First-principles data

## Ca5Mn8O13 (R3m)
r²SCAN+U results
average Bader volume of Ca: 11.0 Å3
average Bader volume of Mn: 10.0 Å3
average Bader volume of O: 13.5 Å3

## BaLu2F8 (C2/m)
r²SCAN results
average Bader volume of Ba: 22.3 Å3
average Bader volume of Lu: 11.2 Å3
average Bader volume of F: 13.0 Å3

## barium silver sulfide (Ba₂Ag₂S₃) (C2/m)
r²SCAN+rVV10 results
average Bader volume of Ag: 20.0 Å3
average Bader volume of Ba: 26.1 Å3
average Bader volume of S: 27.8 Å3

## C₂H₃N₃OS (P-1)
r²SCAN+rVV10 results
average Bader volume of C: 5.8 Å3
average Bader volume of H: 3.0 Å3
average Bader volume of O: 17.7 Å3
average Bader volume of N: 14.1 Å3
average Bader volume of S: 22.9 Å3

## cesium strontium vanadium fluoride (Cs₂SrV₃F₁₂) (C2/m)
r²SCAN+U results
average Bader volume of Cs: 37.0 Å3
average Bader volume of Sr: 16.8 Å3
average Bader volume of V: 8.5 Å3
average Bader volume of F: 15.2 Å3

## cesium lithium plutonium bromide (CsLiPuBr₅) (C2/c)
r²SCAN+U results
average Bader volume of Cs: 40.5 Å3
average Bader volume of Li: 4.1 Å3
average Bader volume of Pu: 21.6 Å3
average Bader volume of Br: 44.9 Å3

## ordered Mg₀.₅Hg₀.₅Se (P-4m2)
r²SCAN+rVV10 results
average Bader volume of Mg: 6.9 Å3
average Bader volume of Hg: 26.9 Å3
average Bader volume of Se: 38.0 Å3

## C6H6BrClKNO3S (P21/c)
r²SCAN+rVV10 results
average Bader volume of Br: 33.2 Å3
average Bader volume of Cl: 29.4 Å3